Si (elemental silicon), Alᵢ defect, charge +2, spin 1/2, about Td symmetry, nucleus: Si with 4 Si at 2.35 to 2.36 Å, 4.54 Å from the atom with the most spin, mean of 12 alike / PBEsol on HSE06 geometries (remark: another electronic state than HSE06's; not a gapped ground state in this method) / net spin within the atom's Voronoi cell: 0.004 electrons